First-principles data

According to r2SCAN+rVV10, the (51-1) surface of tin selenide Sn5Se6 [No. 12] has an E_surf of 0.3 J m⁻².

According to r2SCAN, Ti9O2N4(11-21) surface [No. 165] has an E_surf of 2.5 J m⁻².

According to r2SCAN, Cu2TeS(111) surface [No. 29] has an E_surf of 0.3 J m⁻².

At the r2SCAN level, the (211) surface of strontium lanthanum telluride SrLa2Te4 [No. 122] shows an E_surf of 0.5 J m⁻².

At the r2SCAN level, the (112) surface of Y2Co2Al [Immm] shows an E_surf of 1.3 J m⁻².

At the r2SCAN level, the (011) surface of strontium zinc oxide (SrZnO2) [No. 62] shows an E_surf of 1.2 J m⁻².

According to r2SCAN, the (331) surface of barium cobalt hydride Ba2CoH6 [No. 225] has an E_surf of 0.5 J m⁻².

At the r2SCAN level, the (001) surface of cesium nickel sulfide Cs2Ni3S4 [No. 69] (spin-paired calculation) shows an E_surf of 0.1 J m⁻².

According to r2SCAN, the (10-12) surface of Sr2Mg(CO3)3 [P31c] has an E_surf of 0.7 J m⁻².

According to r2SCAN, the (001) surface of ScAsO3 [Pnma] has an E_surf of 0.3 J m⁻².

At the r2SCAN level, the (210) surface of RuSn [P213] shows an E_surf of 1.6 J m⁻².

At the r2SCAN level, half-Heusler ZrPdSn(311) surface (remark: may be polar) shows an E_surf of 1.9 J m⁻².

According to r2SCAN, the (01-12) surface of Hf2Co17 intermetallic [No. 166] has an E_surf of 2.5 J m⁻².

According to r2SCAN, the (11-3) surface of yttrium iridium oxide Y2IrO6 [No. 14] has an E_surf of 1.0 J m⁻².

At the r2SCAN level, Ba2OTe(112) surface [No. 129] (remark: perhaps lowered by a distortion) shows an E_surf of 0.3 J m⁻².

At the r2SCAN level, the (010) surface of rubidium indium telluride RbInTe [No. 63] shows an E_surf of 0.1 J m⁻².

According to r2SCAN+rVV10, Al2SbAs(110) surface [No. 122] has an E_surf of 0.8 J m⁻².

According to r2SCAN, the (1-10) surface of silver fluoride Ag2F5 [No. 2] (remark: may be polar) has an E_surf of 0.3 J m⁻².

At the r2SCAN level, the (100) surface of yttrium pentaphosphide (YP5) [No. 11] shows an E_surf of 0.7 J m⁻².

At the r2SCAN+rVV10 level, CuIn3P2S2(001) surface [No. 115] (remark: may be polar) shows an E_surf of 1.1 J m⁻².

At the r2SCAN level, the (101) surface of cerium rhodium platinum boride Ce2Rh4Pt2B [No. 123] shows an E_surf of 1.9 J m⁻².

According to r2SCAN, the (001) surface of barium strontium titanium oxide BaSr2Ti2O7 [No. 139] has an E_surf of 0.7 J m⁻².

According to r2SCAN, the (221) surface of MgRh2Sn intermetallic [No. 225] has an E_surf of 1.6 J m⁻².

At the r2SCAN level, the (112) surface of LaAu3In4 intermetallic [No. 123] shows an E_surf of 0.7 J m⁻².

According to r2SCAN, the (2-1-11) surface of Rh7Pt2 intermetallic [No. 162] has an E_surf of 2.1 J m⁻².

According to r2SCAN, the (11-20) surface of Mn2Pd3CuIn2 [R3m] has an E_surf of 1.2 J m⁻².

At the r2SCAN level, the (001) surface of ScMoSi [Pnma] shows an E_surf of 2.3 J m⁻².

According to r2SCAN+rVV10, the (20-1) surface of alacránite (As8S9) [No. 13] has an E_surf of 0.2 J m⁻².

According to r2SCAN, the (100) surface of iron cobalt boride FeCo10B3 [No. 225] has an E_surf of 2.7 J m⁻².

At the r2SCAN level, the (20-1) surface of magnesium nickel arsenide Mg3Ni7As4 [No. 12] (spin-paired calculation) shows an E_surf of 1.0 J m⁻².

According to r2SCAN, the (001) surface of Sc4FeAl3 intermetallic [No. 123] has an E_surf of 1.4 J m⁻².

According to r2SCAN, the (100) surface of YPtSb [F-43m] has an E_surf of 1.2 J m⁻².